Calculated properties

| compound | functional | remark | adatom energy at the step bottom relative to the terrace [eV] |
|---|---|---|---|
| single Cu adatom at a close-packed step on Cu(100) with Zn in every other edge site | r2SCAN+rVV10 | the added element's arrangement is assumed | -0.422 |
| a single Ir adatom at an A step (with a square microfacet), with Cu in every second site of its edge, of Ir(111) | r2SCAN+rVV10 | the added element's arrangement is assumed | -1.307 |